Computed values

Crystal, Space group, Method, Result
Li2ZnSi, P6_3/mmc, r²SCAN+rVV10, "plasma frequency anisotropy ωp,mid/ωp,max along the principal axes 1"
TaO2(ClO2), P2_1, DFT (r2SCAN), optical permittivity ε_opt 4.78
Ca2RhCuH6, Fm-3m, DFT (r2SCAN), E_f -0.53 eV/atom
Cs2LaYS4, R-3m, hybrid DFT (HSE06), calculated VBM–CBM gap 3.20 eV
LiAcSb2Se, P4/nmm, DFT-PBEsol, magnetization M 0.00 μB per atom
LiLaSbH, P3m1, DFT (r2SCAN), density 5.75 g/cm³; E_coh per atom 3.66 eV/atom
Na3AgS2, Ibam, hybrid DFT (HSE06), "calculated smallest direct band-gap energy Eg,dir 3.54 eV; density 2.86 g/cm³; decomposition energy ΔEd (compound minus competing phases) -18 meV/atom"
La2CH, R-3m, DFT (r2SCAN), magnetization M 0.00 μB per atom
FePTe, P2_1/c, DFT (r2SCAN), density 7.16 g/cm³; decomposition energy ΔEd (compound minus competing phases) 74 meV/atom; E_coh per atom 3.67 eV/atom
K8Li6Be6GeF30, P3, DFT (r2SCAN), optical permittivity ε_opt 1.72
Sr2MgO2Cl2, I4/mmm, r²SCAN+rVV10, "conduction-band density of states effective mass 0.52 m₀; smallest principal value of the conduction-band effective mass tensor 0.45 m₀; heaviest principal electron mass 0.71 m₀; interband spacing to the next-higher band at the electron band edge 0.75 eV; m*_DOS,h 3.50 m₀; mh* along the lightest direction 1.21 m₀"
NbMoSi4, P4/mmm, r²SCAN+rVV10, "hyperbolic window width ΔE 0.00 eV; CIE 1976 a,b chroma 4; lightness L* 76; CIELAB red–green component -4; color coordinate b* -2; plasma energy (minimum over polarisation directions) 2.33 eV"